Computed values

Compound  Symmetry  Theory  Remark  Result
Zn2NI  Pnma  r2SCAN with spin–orbit coupling  -  valence spin splitting 0.00 meV; valence spin splitting coefficient α 0.00 eV Å; conduction spin splitting 0.00 meV; conduction spin splitting coefficient α 0.00 eV Å
double perovskite Ba2TbOsO6  -  DFT (r2SCAN)  -  electron effective mass 0.75 electron masses
B-type AlP3O9  -  DFT (r2SCAN)  -  electron density of states mass 0.57 m_e; effective density of conduction states at 300 K 1.1e+19 per cm³; distance to the next conduction band 0.49 eV; hole mass 10 m_e; hole density of states mass 10 m_e; effective density of valence states at 300 K 8.3e+20 per cm³
Lu3TaO7  Pnma  DFT (r2SCAN)  -  hole mass (along b) 1.2 m_e; hole mass (along c) 3.6 m_e; hole mass (along a) 5.1 m_e
Gd2GeWO8  I-4  DFT (r2SCAN)  -  electrons per atom (filled shells, Ge 4p) 0.9; band centre from the valence band top (filled shells, Ge 4p) -3.31 eV; electrons per atom (filled shells, W 5d) 3.1; band centre from the valence band top (filled shells, W 5d) -4.77 eV; electrons per atom (filled shells, O 2p) 4.9; band centre from the valence band top (filled shells, O 2p) -2.38 eV
Hg2OI  C2/c  r2SCAN+rVV10  -  calculated least direct gap with spin-orbit coupling 1.25 eV
Sr2PdZn6  P-3m1  DFT (r2SCAN)  -  elastic constant (C11) 75.3 GPa; elastic constant (C12) 30.1 GPa; elastic constant (C13) 48.6 GPa; elastic constant (C33) 90.7 GPa; elastic constant (C44) 29.9 GPa; elastic constant (C14) 15.7 GPa
NbFe4Ru  F-43m  DFT (r2SCAN)  metallic, and in good metals electrons carry most of the heat  bulk over shear modulus 1.98; longitudinal sound speed 6.00 km/s; transverse sound speed 3.30 km/s; mean sound speed 3.67 km/s; Debye temperature 463 K; minimum lattice thermal conductivity 1.3 W/(m K)
BaSrZn2O2Te2  P3m1  DFT (r2SCAN)  -  mean Bader basin volume (Ba) 27.1 Å³; mean Bader basin volume (Sr) 19.6 Å³; mean Bader basin volume (Zn) 15.2 Å³; mean Bader basin volume (O) 18.7 Å³; mean Bader basin volume (Te) 41.4 Å³
Au5In2  C2/m  DFT (r2SCAN)  -  states at the Fermi level per eV per atom of its element (Au 5d) 0.082; states at the Fermi level per eV per atom of its element (In 5s) 0.13; states at the Fermi level per eV per atom of its element (In 5p) 0.36
MoPd5Ag2  I4/mmm  DFT (r2SCAN)  -  bulk modulus 166 GPa
NbCl4F  P-1  hybrid DFT (HSE06)  -  calculated band gap 3.70 eV